Within GFN1-xTB (tight binding), cubic GaAs (uniaxial strain ∥ [001]: +3%) is found to have a strain energy of 3.841 meV per atom and an axial stress under uniaxial loading (tensile positive) of 1.760 GPa. Within rVV10, orthorhombic InSbSe3 (space group Cmc2_1) (uniaxial strain ∥ [100]: +1.5%) is found to have a strain energy of 1.103 meV per atom and an axial stress under uniaxial loading (tensile positive) of 0.834 GPa. tetragonal CdZn3O4 (space group P-4m2) (uniaxial strain ∥ [001]: -0.5%) was studied in MACE-MPA-0 (machine-learned potential), where its strain energy equals 0.053 meV per atom and its axial stress under uniaxial loading (tensile positive) equals -0.250 GPa. rhombohedral NaLuS2 (space group R-3m) (+1.5% equibiaxial strain in (0001)) was studied in r2SCAN meta-GGA, where its strain energy equals 4.013 meV per atom and its average in-plane normal stress (+ tensile, − compressive) equals 1.947 GPa. tetragonal GeSi3 (space group P-4m2) (+0.75% equibiaxial strain in (001)) was studied in r2SCAN meta-GGA, where its strain energy equals 1.187 meV per atom and its average in-plane normal stress (+ tensile, − compressive) equals 1.299 GPa. Within r2SCAN meta-GGA, Ag2Ga2SeSTe2 (space group C2) (+1% biaxial strain in the (001) plane) is found to have a strain energy of 1.204 meV per atom and an average in-plane normal stress (+ tensile, − compressive) of 0.729 GPa. monoclinic Cs5H3F2 (space group C2/m) (+1.2% equibiaxial strain in (001)) was studied in DFT-LDA, where its strain energy equals 0.910 meV per atom and its average in-plane normal stress (+ tensile, − compressive) equals 0.457 GPa. rhombohedral Pb3CdS2Se2 (space group R3m) (applied [11-20]–[1-100] shear of +3.6%) was studied in PET-MAD-S 1.6 (machine-learned potential), where its strain energy equals 1.635 meV per atom and its σ_shear equals 0.553 GPa. Within PET-OMat-S+D3(BJ) (machine-learned potential), trigonal SiP (space group P-3m1) (+0.5% equibiaxial strain in (0001)) is found to have a strain energy of 0.586 meV per atom and an average in-plane normal stress (+ tensile, − compressive) of 0.936 GPa. C (space group Fd-3m) (+1.2% biaxial strain in the (110) plane) was studied in GGA-PBEsol, where its strain energy equals 5.702 meV per atom and its average in-plane normal stress (+ tensile, − compressive) equals 14.33 GPa. rhombohedral KAlSbH (space group R3m) (-1% equibiaxial strain in (0001)) was studied in r2SCAN meta-GGA, where its strain energy equals 1.456 meV per atom and its average in-plane normal stress (+ tensile, − compressive) equals -0.909 GPa. Within GGA-PBEsol, wurtzite-stannite Cu2CdSiSe4 (uniaxial strain ∥ [010]: +3%) is found to have a strain energy of 4.115 meV per atom and an axial stress under uniaxial loading (tensile positive) of 2.024 GPa.